Calculated properties

crystal; case; method; remark; adsorbate-induced VL shift vs. the surface before adsorption [eV]
amorphous HfO2 surface with F at an areal density of 6.7 atoms/nm²; intact adsorbed InMe3, coverage 0.84 × 10¹⁴ cm⁻²; r2SCAN on r2SCAN+rVV10 geometries; "one small patch, and a learned potential made the glass; the surface is metastable, as it has a lower form"; -0.30